Simulation summary

Within r2SCAN, Ho5Ir3 (space group P63/mcm) is found to have a small-sphere absorption in water over the 400–700 nm range of 14 μm²/μm³ and a small-sphere absorption in water over the 700–1350 nm range of 4.2 μm²/μm³.
SmAsSe (space group P4/nmm) was studied in r2SCAN, where its small-sphere absorption in water over the 400–700 nm range equals 24 μm²/μm³ and its small-sphere absorption in water over the 700–1350 nm range equals 4.0 μm²/μm³.
Within r2SCAN, Lu2Rh2O7 pyrochlore is found to have a small-sphere absorption in water over the 400–700 nm range of 2.2 μm²/μm³ and a small-sphere absorption in water over the 700–1350 nm range of 8.4 μm²/μm³.
Zr3Pd2Zn9 (space group Immm) was studied in r2SCAN, where its small-sphere absorption in water over the 400–700 nm range equals 20 μm²/μm³ and its small-sphere absorption in water over the 700–1350 nm range equals 4.5 μm²/μm³.
Within r2SCAN, SrPdCu2Ga (space group Imm2) is found to have a small-sphere absorption in water over the 400–700 nm range of 28 μm²/μm³ and a small-sphere absorption in water over the 700–1350 nm range of 4.6 μm²/μm³.
Ba2Pd6As3 (space group P-62m) was studied in r2SCAN, where its small-sphere absorption in water over the 400–700 nm range equals 19 μm²/μm³ and its small-sphere absorption in water over the 700–1350 nm range equals 5.7 μm²/μm³.
Sr2Eu2Bi2O (space group I4/mmm) was studied in r²SCAN+rVV10, where its small-sphere absorption in water over the 400–700 nm range equals 8.7 μm²/μm³ and its small-sphere absorption in water over the 700–1350 nm range equals 3.4 μm²/μm³.
Mg2AgZn (space group Pmmm) was studied in r2SCAN, where its small-sphere absorption in water over the 400–700 nm range equals 7.0 μm²/μm³ and its small-sphere absorption in water over the 700–1350 nm range equals 2.1 μm²/μm³.
Sr2ZnFeO6 (space group Fm-3m) was studied in r²SCAN+U, where its small-sphere absorption in water over the 400–700 nm range equals 24 μm²/μm³ and its small-sphere absorption in water over the 700–1350 nm range equals 3.8 μm²/μm³.
Y6Mg23Sn (space group Fm-3m) was studied in r2SCAN, where its small-sphere absorption in water over the 400–700 nm range equals 16 μm²/μm³ and its small-sphere absorption in water over the 700–1350 nm range equals 4.5 μm²/μm³.
ScAgGe (space group Pnma) was studied in r2SCAN, where its small-sphere absorption in water over the 400–700 nm range equals 13 μm²/μm³ and its small-sphere absorption in water over the 700–1350 nm range equals 2.9 μm²/μm³.
Y2RuZn (space group Fm-3m) was studied in r2SCAN, where its small-sphere absorption in water over the 400–700 nm range equals 18 μm²/μm³ and its small-sphere absorption in water over the 700–1350 nm range equals 8.5 μm²/μm³.